Computed values

Compound & Symmetry & System & Method & Calculated smallest direct gap [eV] & experiment \\
\hline
cubic GaAs (110) surface & - & d$_{slab}$ = 10.2 Å & HSE06@PBE & 1.516 & bulk GaAs (zincblende, F-43m): band gap 1.43 eV \\
Ga1 N2 Sc1 (11$\bar{2}$0) surface & P3m1 & d$_{slab}$ = 10.1 Å & PBEsol & 1.968 & - \\